Formula, Symmetry, Case, Theory, Result
tetragonal Ru2Ni, "P4/nmm, #129", (100) in-plane biaxial strain of -2%, PET-MAD-S 1.6 (machine-learned potential), energy relative to the unstrained structure 14.90 meV atom⁻¹; mean biaxial stress (tension positive) -9.670 GPa
L12 LuAl3, Pm-3m, "+2% biaxial strain in the (001) plane, other dimensions held", PET-OMAD-S (machine-learned potential), energy relative to the unstrained structure 5.309 meV atom⁻¹; mean biaxial stress (tension positive) 2.761 GPa
monoclinic Ga3AlN4, "Cm, #8", (001) in-plane biaxial strain of +1%, PET-OMat-S (machine-learned potential), energy relative to the unstrained structure 2.538 meV atom⁻¹; mean biaxial stress (tension positive) 3.478 GPa
MoSeTe, -, "sheet, +2.4% biaxial strain in its plane", DFT (r2SCAN), energy relative to the unstrained structure 14.70 meV atom⁻¹; mean normal membrane stress (tension positive) 2.755 N/m
tetragonal BaSrZr2O6, "P4/mmm, #123", (001) in-plane biaxial strain of +3.6%, rigid-ion Morse (force field), energy relative to the unstrained structure 44.20 meV atom⁻¹; mean biaxial stress (tension positive) 12.24 GPa
rhombohedral PtCu4, "R-3m, #166", (0001) in-plane biaxial strain of +0.5%, MEAM (force field), energy relative to the unstrained structure 0.545 meV atom⁻¹; mean biaxial stress (tension positive) 1.342 GPa
clinoenstatite (MgSiO3), P21/c, +1.2% uniaxial strain along [100], PET-OMat-S (machine-learned potential), energy relative to the unstrained structure 0.840 meV atom⁻¹; stress along the uniaxial loading direction (positive for tension) 2.110 GPa
trigonal Cd2SSe, "P3m1, #156", +1.5% uniaxial deformation along [11-20], Stillinger-Weber (force field), energy relative to the unstrained structure 1.654 meV atom⁻¹; stress along the uniaxial loading direction (positive for tension) 1.316 GPa
tetragonal SrCaTi2O6, "P4mm, #99", (001) in-plane biaxial strain of +2.4%, MACE-MPA-0 (machine-learned potential), energy relative to the unstrained structure 11.75 meV atom⁻¹; mean biaxial stress (tension positive) 6.476 GPa
TiNbO4, Pca21, "-3.6% biaxial strain in the (100) plane, other dimensions held", MACE-MPA-0 (machine-learned potential), energy relative to the unstrained structure 36.95 meV atom⁻¹; mean biaxial stress (tension positive) -14.49 GPa
Ge15Si, Pm, -1.5% uniaxial strain along [010], DFT-PBEsol, energy relative to the unstrained structure 1.815 meV atom⁻¹; stress along the uniaxial loading direction (positive for tension) -1.815 GPa
orthorhombic RbYCdN2, "P222, #16", (100) in-plane biaxial strain of +2.4%, DFT-PBEsol, energy relative to the unstrained structure 7.541 meV atom⁻¹; mean biaxial stress (tension positive) 2.073 GPa
Ga3AlP4, Cm, "+2% biaxial strain in the (010) plane, other dimensions held", SevenNet-0 (machine-learned potential), energy relative to the unstrained structure 8.586 meV atom⁻¹; mean biaxial stress (tension positive) 3.193 GPa
orthorhombic RhPtO4, "Cmmm, #65", -0.75% uniaxial deformation along [010], DFT-PBEsol, energy relative to the unstrained structure 0.880 meV atom⁻¹; stress along the uniaxial loading direction (positive for tension) -3.111 GPa
rhombohedral Hf2CN, "R-3m, #166", "ε = +1% along [100], all other strain components zero", CHGNet 0.3.0 (machine-learned potential), energy relative to the unstrained structure 1.597 meV atom⁻¹; stress along the uniaxial loading direction (positive for tension) 4.185 GPa
cubic SiO2, "Fd-3m, #227", (110) in-plane biaxial strain of -1%, DFT-PBE, energy relative to the unstrained structure 2.908 meV atom⁻¹; mean biaxial stress (tension positive) -2.520 GPa